[r²SCAN] Li2Sc2USe6 (space group C2/m): energy separation to the next valence band of the same spin = 0.00 eV
[r²SCAN] Cu5Te2S2 (space group C2/m, No. 12): density = 6.02 g/cm³
[r²SCAN] SrAgAsO4 (space group Imma, No. 74): cell volume per atom = 14.7 Å3/atom
[r²SCAN+rVV10] La2YP2 (space group P4/mbm): plasma energy ħω_p = 2.77 eV, Fermi velocity vF (rms) = 3.06 ×10⁵ m/s, electrical resistivity times electron MFP = 21.8 ×10⁻¹⁶ Ω m², lowest free-carrier plasma energy = 2.51 eV, highest plasma frequency ωp in any direction = 3.23 eV, resistivity × MFP along the best axis = 16.7 ×10⁻¹⁶ Ω m²
[r²SCAN shifted to the HSE06 gap + SOC] Ba6Bi3Sb (space group P2_1/c, No. 14): calculated absorption onset relative to the band gap = 0.25 eV, lowest photon energy with direct absorption coefficient α_dir ≥ 10 μm⁻¹ = 1.51 eV, direct absorption coefficient at 589 nm = 30 per μm, theoretical maximum power conversion efficiency of a 0.5 μm thick solar cell from direct absorption = 22.5 %
[r²SCAN+rVV10] Rb2K5O2Br3 (space group I4/mmm): E above hull = 0.0 meV/atom, atomisation energy per atom = 2.97 eV atom⁻¹, density = 2.93 g/cm³
[r²SCAN+rVV10] AuS3O9F3 (space group P2_1/c, No. 14): 5d orbital population per Au atom (occupied states) = 8.9, centroid of the occupied Au 5d PDOS (E_VBM = 0) = -3.15 eV, 3p orbital population per S atom (occupied states) = 1.3, centroid of the occupied S 3p PDOS (E_VBM = 0) = -6.22 eV, 2p orbital population per O atom (occupied states) = 4.8, centroid of the occupied O 2p PDOS (E_VBM = 0) = -2.91 eV
[r²SCAN] Sc2AuSi (space group Amm2, No. 38): density of states at the Fermi level with spin-orbit coupling = 0.32 per eV per atom